Simulation summary

| crystal | space group | method | density of states at the Fermi level [per eV per atom] |
|---|---|---|---|
| WCo2Ir | No. 40 | r2SCAN | 0.61 |